At the r2SCAN+rVV10 level, Al2 Mn1 Te4 (space group I-4) shows a lattice vibrational free energy at 50 K of 28 meV/atom, a lattice vibrational free energy at 100 K of 22 meV/atom, a lattice vibrational free energy at 200 K of -1 meV/atom, a lattice vibrational free energy at 298 K of -36 meV/atom, a lattice vibrational free energy at 600 K of -185 meV/atom and a lattice vibrational free energy at 1000 K of -442 meV/atom.
At the r²SCAN level, Y3C4 (space group P4/mnc) shows a lattice vibrational free energy at 50 K of 72 meV/atom, a lattice vibrational free energy at 100 K of 70 meV/atom, a lattice vibrational free energy at 200 K of 60 meV/atom, a lattice vibrational free energy at 298 K of 42 meV/atom, a lattice vibrational free energy at 600 K of -48 meV/atom and a lattice vibrational free energy at 1000 K of -222 meV/atom.
According to r2SCAN+rVV10, I-copper(I) tetrathiomolybdate has a lattice vibrational free energy at 50 K of 42 meV/atom, a lattice vibrational free energy at 100 K of 39 meV/atom, a lattice vibrational free energy at 200 K of 24 meV/atom, a lattice vibrational free energy at 298 K of -2 meV/atom, a lattice vibrational free energy at 600 K of -120 meV/atom and a lattice vibrational free energy at 1000 K of -334 meV/atom.
At the r²SCAN level, Ag2 Cr2 Ni1 Se6 (space group C2/m) shows a lattice vibrational free energy at 50 K of 26 meV/atom, a lattice vibrational free energy at 100 K of 21 meV/atom, a lattice vibrational free energy at 200 K of -2 meV/atom, a lattice vibrational free energy at 298 K of -36 meV/atom, a lattice vibrational free energy at 600 K of -185 meV/atom and a lattice vibrational free energy at 1000 K of -441 meV/atom.
According to r²SCAN, fluorite-type thulium dihydride has a lattice vibrational free energy at 50 K of 140 meV/atom, a lattice vibrational free energy at 100 K of 138 meV/atom, a lattice vibrational free energy at 200 K of 129 meV/atom, a lattice vibrational free energy at 298 K of 116 meV/atom, a lattice vibrational free energy at 600 K of 54 meV/atom and a lattice vibrational free energy at 1000 K of -70 meV/atom.
At the r²SCAN level, Ga1 In1 O7 Zn4 (space group P6<sub>3</sub>/mmc) shows a lattice vibrational free energy at 50 K of 62 meV/atom, a lattice vibrational free energy at 100 K of 60 meV/atom, a lattice vibrational free energy at 200 K of 50 meV/atom, a lattice vibrational free energy at 298 K of 33 meV/atom, a lattice vibrational free energy at 600 K of -57 meV/atom and a lattice vibrational free energy at 1000 K of -233 meV/atom.
According to r²SCAN, ordered Sc<sub>0.125</sub>Ga<sub>0.875</sub>N (space group Cm) has a lattice vibrational free energy at 50 K of 77 meV/atom, a lattice vibrational free energy at 100 K of 76 meV/atom, a lattice vibrational free energy at 200 K of 69 meV/atom, a lattice vibrational free energy at 298 K of 55 meV/atom, a lattice vibrational free energy at 600 K of -20 meV/atom and a lattice vibrational free energy at 1000 K of -174 meV/atom.
At the r²SCAN level, Zn2SeS (space group P-4m2) shows a lattice vibrational free energy at 50 K of 33 meV/atom, a lattice vibrational free energy at 100 K of 30 meV/atom, a lattice vibrational free energy at 200 K of 11 meV/atom, a lattice vibrational free energy at 298 K of -18 meV/atom, a lattice vibrational free energy at 600 K of -149 meV/atom and a lattice vibrational free energy at 1000 K of -382 meV/atom.
At the r2SCAN+rVV10 level, copper(II) triflate (CuC<sub>2</sub>S<sub>2</sub>O<sub>6</sub>F<sub>6</sub>) (space group P-1) shows a lattice vibrational free energy at 50 K of 96 meV/atom, a lattice vibrational free energy at 100 K of 93 meV/atom, a lattice vibrational free energy at 200 K of 82 meV/atom, a lattice vibrational free energy at 298 K of 65 meV/atom, a lattice vibrational free energy at 600 K of -18 meV/atom and a lattice vibrational free energy at 1000 K of -178 meV/atom.
According to r²SCAN, C3 Co1 N3 Sr3 (space group P6<sub>3</sub>/m) has a lattice vibrational free energy at 50 K of 80 meV/atom, a lattice vibrational free energy at 100 K of 77 meV/atom, a lattice vibrational free energy at 200 K of 64 meV/atom, a lattice vibrational free energy at 298 K of 44 meV/atom, a lattice vibrational free energy at 600 K of -55 meV/atom and a lattice vibrational free energy at 1000 K of -238 meV/atom.
At the r²SCAN level, La8 O8 Se1 Te3 (space group P4/mmm) shows a lattice vibrational free energy at 50 K of 40 meV/atom, a lattice vibrational free energy at 100 K of 36 meV/atom, a lattice vibrational free energy at 200 K of 18 meV/atom, a lattice vibrational free energy at 298 K of -10 meV/atom, a lattice vibrational free energy at 600 K of -137 meV/atom and a lattice vibrational free energy at 1000 K of -362 meV/atom.
According to r2SCAN+rVV10, C<sub>7</sub>H<sub>7</sub>KO<sub>6</sub>S (space group P-1) has a lattice vibrational free energy at 50 K of 181 meV/atom, a lattice vibrational free energy at 100 K of 180 meV/atom, a lattice vibrational free energy at 200 K of 173 meV/atom, a lattice vibrational free energy at 298 K of 161 meV/atom, a lattice vibrational free energy at 600 K of 105 meV/atom and a lattice vibrational free energy at 1000 K of -10 meV/atom.
According to r²SCAN, ordered Mg<sub>0.25</sub>Zn<sub>0.75</sub>Se (space group I-42m) has a lattice vibrational free energy at 50 K of 30 meV/atom, a lattice vibrational free energy at 100 K of 25 meV/atom, a lattice vibrational free energy at 200 K of 5 meV/atom, a lattice vibrational free energy at 298 K of -27 meV/atom, a lattice vibrational free energy at 600 K of -166 meV/atom and a lattice vibrational free energy at 1000 K of -410 meV/atom.
According to r2SCAN+rVV10, BaMg2Se3 (space group Immm) has a lattice vibrational free energy at 50 K of 27 meV/atom, a lattice vibrational free energy at 100 K of 22 meV/atom, a lattice vibrational free energy at 200 K of 0.0 meV/atom, a lattice vibrational free energy at 298 K of -34 meV/atom, a lattice vibrational free energy at 600 K of -180 meV/atom and a lattice vibrational free energy at 1000 K of -433 meV/atom.
According to r²SCAN, Ca4 N4 Si1 (space group P2<sub>1</sub>/c) has a lattice vibrational free energy at 50 K of 67 meV/atom, a lattice vibrational free energy at 100 K of 65 meV/atom, a lattice vibrational free energy at 200 K of 57 meV/atom, a lattice vibrational free energy at 298 K of 42 meV/atom, a lattice vibrational free energy at 600 K of -42 meV/atom and a lattice vibrational free energy at 1000 K of -209 meV/atom.
At the r2SCAN+U level, Al1 O3 Ti1 (space group P1) shows a lattice vibrational free energy at 50 K of 80 meV/atom, a lattice vibrational free energy at 100 K of 80 meV/atom, a lattice vibrational free energy at 200 K of 75 meV/atom, a lattice vibrational free energy at 298 K of 65 meV/atom, a lattice vibrational free energy at 600 K of 0.0 meV/atom and a lattice vibrational free energy at 1000 K of -141 meV/atom.
At the r2SCAN+U level, Ba2 Mo1 O6 Y1 (space group P-1) shows a lattice vibrational free energy at 50 K of 51 meV/atom, a lattice vibrational free energy at 100 K of 49 meV/atom, a lattice vibrational free energy at 200 K of 35 meV/atom, a lattice vibrational free energy at 298 K of 12 meV/atom, a lattice vibrational free energy at 600 K of -96 meV/atom and a lattice vibrational free energy at 1000 K of -296 meV/atom.
At the r²SCAN level, Cu2 S4 Si1 Sr1 (space group I-42m) shows a lattice vibrational free energy at 50 K of 39 meV/atom, a lattice vibrational free energy at 100 K of 34 meV/atom, a lattice vibrational free energy at 200 K of 16 meV/atom, a lattice vibrational free energy at 298 K of -13 meV/atom, a lattice vibrational free energy at 600 K of -142 meV/atom and a lattice vibrational free energy at 1000 K of -371 meV/atom.
According to r²SCAN, As2 Be1 Ge1 (space group I-42d) has a lattice vibrational free energy at 50 K of 49 meV/atom, a lattice vibrational free energy at 100 K of 46 meV/atom, a lattice vibrational free energy at 200 K of 33 meV/atom, a lattice vibrational free energy at 298 K of 11 meV/atom, a lattice vibrational free energy at 600 K of -97 meV/atom and a lattice vibrational free energy at 1000 K of -298 meV/atom.
At the r²SCAN level, CuB2S4O16 (space group P-1) shows a lattice vibrational free energy at 50 K of 108 meV/atom, a lattice vibrational free energy at 100 K of 107 meV/atom, a lattice vibrational free energy at 200 K of 100 meV/atom, a lattice vibrational free energy at 298 K of 87 meV/atom, a lattice vibrational free energy at 600 K of 21 meV/atom and a lattice vibrational free energy at 1000 K of -115 meV/atom.
According to r²SCAN, lithium orthoniobate (Li<sub>3</sub>NbO<sub>4</sub>) (space group Pmn2<sub>1</sub>) has a lattice vibrational free energy at 50 K of 75 meV/atom, a lattice vibrational free energy at 100 K of 74 meV/atom, a lattice vibrational free energy at 200 K of 68 meV/atom, a lattice vibrational free energy at 298 K of 54 meV/atom, a lattice vibrational free energy at 600 K of -21 meV/atom and a lattice vibrational free energy at 1000 K of -174 meV/atom.
According to r²SCAN, C3 N1 Ti4 (space group Pm-3m) has a lattice vibrational free energy at 50 K of 82 meV/atom, a lattice vibrational free energy at 100 K of 81 meV/atom, a lattice vibrational free energy at 200 K of 77 meV/atom, a lattice vibrational free energy at 298 K of 67 meV/atom, a lattice vibrational free energy at 600 K of 2 meV/atom and a lattice vibrational free energy at 1000 K of -137 meV/atom.
According to r²SCAN, NaSmS2 (space group R-3m) has a lattice vibrational free energy at 50 K of 32 meV/atom, a lattice vibrational free energy at 100 K of 28 meV/atom, a lattice vibrational free energy at 200 K of 10 meV/atom, a lattice vibrational free energy at 298 K of -19 meV/atom, a lattice vibrational free energy at 600 K of -150 meV/atom and a lattice vibrational free energy at 1000 K of -383 meV/atom.
According to r²SCAN, Ba1 Ca2 O12 Y6 (space group P-6) has a lattice vibrational free energy at 50 K of 54 meV/atom, a lattice vibrational free energy at 100 K of 52 meV/atom, a lattice vibrational free energy at 200 K of 41 meV/atom, a lattice vibrational free energy at 298 K of 22 meV/atom, a lattice vibrational free energy at 600 K of -75 meV/atom and a lattice vibrational free energy at 1000 K of -261 meV/atom.
At the r2SCAN+rVV10 level, As1 Ba1 Mg1 P1 Sr1 (space group Cmc2<sub>1</sub>) shows a lattice vibrational free energy at 50 K of 29 meV/atom, a lattice vibrational free energy at 100 K of 24 meV/atom, a lattice vibrational free energy at 200 K of 3 meV/atom, a lattice vibrational free energy at 298 K of -29 meV/atom, a lattice vibrational free energy at 600 K of -170 meV/atom and a lattice vibrational free energy at 1000 K of -417 meV/atom.
At the r2SCAN+rVV10 level, Ba4 P4 Sn1 (space group P4<sub>2</sub>/nmc) shows a lattice vibrational free energy at 50 K of 24 meV/atom, a lattice vibrational free energy at 100 K of 18 meV/atom, a lattice vibrational free energy at 200 K of -7 meV/atom, a lattice vibrational free energy at 298 K of -43 meV/atom, a lattice vibrational free energy at 600 K of -199 meV/atom and a lattice vibrational free energy at 1000 K of -464 meV/atom.
At the r2SCAN+rVV10 level, ordered Mg<sub>0.75</sub>Cd<sub>0.25</sub>Te (space group P-43m) shows a lattice vibrational free energy at 50 K of 26 meV/atom, a lattice vibrational free energy at 100 K of 19 meV/atom, a lattice vibrational free energy at 200 K of -7 meV/atom, a lattice vibrational free energy at 298 K of -43 meV/atom, a lattice vibrational free energy at 600 K of -198 meV/atom and a lattice vibrational free energy at 1000 K of -464 meV/atom.
According to r2SCAN+rVV10, Al1 In1 Se4 Zn1 (space group I-4) has a lattice vibrational free energy at 50 K of 31 meV/atom, a lattice vibrational free energy at 100 K of 26 meV/atom, a lattice vibrational free energy at 200 K of 5 meV/atom, a lattice vibrational free energy at 298 K of -27 meV/atom, a lattice vibrational free energy at 600 K of -168 meV/atom and a lattice vibrational free energy at 1000 K of -413 meV/atom.
At the r2SCAN+U level, sodium iron double molybdate (NaFeMo<sub>2</sub>O<sub>8</sub>) (space group C2/c) shows a lattice vibrational free energy at 50 K of 69 meV/atom, a lattice vibrational free energy at 100 K of 66 meV/atom, a lattice vibrational free energy at 200 K of 55 meV/atom, a lattice vibrational free energy at 298 K of 36 meV/atom, a lattice vibrational free energy at 600 K of -58 meV/atom and a lattice vibrational free energy at 1000 K of -238 meV/atom.
At the r²SCAN level, Co1 F1 S1 (space group P2/m) shows a lattice vibrational free energy at 50 K of 48 meV/atom, a lattice vibrational free energy at 100 K of 46 meV/atom, a lattice vibrational free energy at 200 K of 36 meV/atom, a lattice vibrational free energy at 298 K of 16 meV/atom, a lattice vibrational free energy at 600 K of -85 meV/atom and a lattice vibrational free energy at 1000 K of -276 meV/atom.
At the r²SCAN level, Cs2 F6 Na1 Tl1 (space group Fm-3m) shows a lattice vibrational free energy at 50 K of 32 meV/atom, a lattice vibrational free energy at 100 K of 27 meV/atom, a lattice vibrational free energy at 200 K of 6 meV/atom, a lattice vibrational free energy at 298 K of -25 meV/atom, a lattice vibrational free energy at 600 K of -165 meV/atom and a lattice vibrational free energy at 1000 K of -408 meV/atom.
At the r2SCAN+U level, Na3Co(CO3)(PO4) (space group P21) shows a lattice vibrational free energy at 50 K of 84 meV/atom, a lattice vibrational free energy at 100 K of 82 meV/atom, a lattice vibrational free energy at 200 K of 72 meV/atom, a lattice vibrational free energy at 298 K of 55 meV/atom, a lattice vibrational free energy at 600 K of -30 meV/atom and a lattice vibrational free energy at 1000 K of -195 meV/atom.